Computed values

W4Te3SSe4 (space group Pm) by DFT-LDA (remark: doubtful: it includes the strain energy of another functional's geometry) => mixing energy relative to WSSe and WTeSe in the Pm structure -1.122 meV/atom